{"compound": "Y₃As₂Te", "space_group": "P-3m1, no. 164", "method": "r2SCAN", "net moment [μB per atom]": 0.00}